KYAl₈ [C2/m]; LDA; lowest ω_opt(Γ) (< 0 if imaginary) 87.31 cm^-1
MgSnSb₂ [R3m], neutral magnesium-site vacancy (V_Mg), vs. pure elements, 28 atoms/cell; r2SCAN+rVV10 (remark: doubtful: it includes the strain energy of another functional's geometry); ΔEf 2.23 eV
Ti₃Pd₅(110) surface [P4/mmm], film 11.7 angstroms in thickness; r²SCAN (remark: doubtful: it includes the strain energy of another functional's geometry); surface energy per unit area 1.65 J m-2
Sn₂Re₂AsS₇ [P3m1], near pair; rev-vdW-DF2; DOS near EF (about ±0.4 eV) 0.318 states/eV per atom
Ru₃Ga [P6₃/mmc], tin substituting for gallium (Sn_Ga), on 1 of 6 sublattice sites; GGA-PBE; a-axis lattice constant 5.484 Å; lattice parameter c 4.387 Å; average nearest-neighbor distance at the 12-coordinate dopant site 2.773 Å; ΔV_atom/V_atom 1.796 %
α-Na₂MgPb(101̄0) surface, film 4.5 angstroms in thickness; GGA-PBE; surface energy per unit area 0.41 J m-2
table salt, neutral chlorine-site vacancy (V_Cl), 54-atom supercell; GGA-PBEsol; net spin magnetic moment per cell 1.001 μ_B; largest on-site spin moment 0.012 μ_B
CdZnTe₂(112̄0) surface [R3m], film 4.5 angstroms in thickness; PW91; ionization energy 5.48 eV
δ-tungsten mononitride(112̄0) surface, film 14.2 angstroms in thickness; LDA (remark: doubtful: it includes the strain energy of another functional's geometry); surface energy per unit area 2.28 J m-2
B₂GaAl₂P₅ [R3m]; GGA-PBEsol; CBM effective mass 0.37 m_0
Ga₂SeS [P3m1], iodine substituting for selenium (I_Se) (site 1 of 2), on 1 of 8 sublattice sites; r2SCAN+D3(BJ) (remark: doubtful: the moment doesn't fit the electron count, so bands are partly filled on this k-mesh); net spin magnetic moment per cell 0.778 μ_B; largest on-site spin moment 0.052 μ_B
LN, (101̄1)-oriented slab, thickness: approx. 9 Å; LDA; electron affinity χ 4.09 eV
CoCu₂(001) surface [I4/mmm], film 16.5 angstroms in thickness; GGA-PBE; workfunction 4.48 eV
beta-Sn3N4 [P63/m], (0001) surface, 6.9 Å film; GGA-PBEsol; electron affinity χ 5.08 eV
PbSiAs₂ [R3m], atomically thin sheet, 2-layer; PBE+D3(BJ) (remark: doubtful); workfunction 3.71 eV
Ta₂MoReS₈ [Cm], atomically thin sheet, 2-layer; PBE+D3(BJ); DOS near EF (about ±0.2 eV) 0.347 states/eV per atom
beta-LiPb(110) surface [Pm3̄m], film 9.9 angstroms in thickness; PET-OMat-S (machine-learned potential); surface energy per unit area 0.39 J m-2
Bi₃SbS₂Se₄ [Cm]; r2SCAN+D3(BJ); CBM effective mass 0.17 m_0
TiAl [C2/m], (001) surface, 8.6 Å film; PET-MAD-S 1.6 (machine-learned potential); surface energy per unit area 2.40 J m-2
VWCN [R3m], (11-20) surface, 6.1 Å film; GGA-PBEsol; computed energy gap 0.00 eV
TiSiC₂ [P3m1]; GGA-PBE; computed largest spacing between adjacent energy levels near the Fermi level 0.981 eV; computed energy gap between occupied and unoccupied states 0.981 eV
Sr₂HfZrO₆(001) surface [P2₁/c], film 8.8 angstroms in thickness; GGA-PBEsol; electron affinity χ 2.26 eV
L12 lanthanum tristannide; GGA-PBE; a-axis lattice constant 4.815 Å; mass density 7.366 g/cm^3; mean nearest-neighbour (NN) spacing 3.404 Å; separation of the closest pair of atoms 3.404 Å [measured: a = 4.77 Å (L1_2)]
tetragonal lanthanum dicarbide [I4/mmm], neutral interstitial carbon (Cᵢ), 24-atom supercell; WC; DOS near EF (about ±0.4 eV) 0.342 states/eV per atom